With rev-vdW-DF2, we obtain for Ge2TiSbTe5 (No. 156) (-3% uniaxial strain parallel to [11-20]) an average Poisson strain of 1.017 %.

Calculations on TaNb2C3 (No. 164) (+3.6% uniaxial strain parallel to [0001]) with GGA-PBE yield an average Poisson strain of -0.880 %.

With GGA-PBEsol, we obtain for ordered Mg0.375Zn0.625O (No. 156) (+3% uniaxial strain parallel to [1-100]) an average Poisson strain of -1.120 %.

With GGA-PBEsol, we obtain for hexagonal InGaO3 (No. 194) (-1.5% uniaxial strain parallel to [0001]) an average Poisson strain of 0.493 %.

Calculations on Li2TaNbO6 (R-3) (-3% uniaxial strain along [11-20]) with GGA-PBEsol yield an average Poisson strain of 0.683 %.

With r²SCAN, we obtain for ordered Si0.5Ge0.3Sn0.2 (No. 160) (+1.2% uniaxial strain parallel to [0001]) an average Poisson strain of -0.201 %.

Calculations on SbVSe4 (No. 187) (-0.5% uniaxial strain parallel to [11-20]) with PBE+D3(BJ) yield an average Poisson strain of 0.135 %.

Calculations on Co2HfGa2 (I4/mmm) (+1% uniaxial strain along [001]) with GGA-PBEsol yield an average Poisson strain of -0.388 %.

Calculations on MgZn2O3 (No. 186) (+1.6% uniaxial strain parallel to [1-100]) with GGA-PBEsol yield an average Poisson strain of -0.588 %.

With r²SCAN, we obtain for ordered Zr0.75Ti0.25Zn2 (No. 160) (+1.5% uniaxial strain parallel to [0001]) an average Poisson strain of -0.406 %.

Calculations on monoclinic cupric fluoride (No. 14) (-3% uniaxial strain parallel to [001]) with GGA-PBE (remark: not the ground state; doubtful) yield an average Poisson strain of 1.574 %.

Calculations on ZnBiF6 (No. 148) (+2.4% uniaxial strain parallel to [0001]) with GGA-PBEsol yield an average Poisson strain of -1.505 %.

With GGA-PBE, we obtain for TiCoGa5 (P4/mmm) (+2% uniaxial strain along [001]) an average Poisson strain of -0.599 %.

Calculations on TiSnS4 (I-4) (-1.5% uniaxial strain along [001]) with LDA yield an average Poisson strain of 0.797 %.

Calculations on NbW3S8 (No. 187) (-1% uniaxial strain parallel to [0001]) with PBE+D3(BJ) yield an average Poisson strain of 0.035 %.

With GGA-PBE, we obtain for LaAlO3 (I4/mcm) (-1% uniaxial strain along [001]) an average Poisson strain of 0.293 %.

With GGA-PBEsol, we obtain for tungsten mononitride (No. 186) (-1% uniaxial strain parallel to [0001]) an average Poisson strain of 0.369 %.

With GGA-PBE, we obtain for TiZr2Al (No. 166) (+1.6% uniaxial strain parallel to [11-20]) an average Poisson strain of -0.571 %.

Calculations on Ti2TaNbRu4 (P4/mmm) (+1% uniaxial strain along [110]) with r²SCAN yield an average Poisson strain of -0.358 %.

With PBE+D3(BJ), we obtain for W2MoReS8 (No. 156) (+2.4% uniaxial strain parallel to [11-20]) an average Poisson strain of -0.423 %.

With GGA-PBEsol, we obtain for tetragonal PTO (No. 99) (+0.5% uniaxial strain parallel to [001]) an average Poisson strain of -0.104 %.

With GGA-PBEsol, we obtain for PdNiIn3 (No. 156) (-0.75% uniaxial strain parallel to [0001]) an average Poisson strain of 0.215 %.

With GGA-PBE, we obtain for 6H-zinc sulphide (No. 186) (-1.5% uniaxial strain parallel to [0001]) an average Poisson strain of 0.354 %.

With GGA-PBEsol, we obtain for SnSi2Ge3 (No. 156) (+2.4% uniaxial strain parallel to [1-100]) an average Poisson strain of -0.518 %.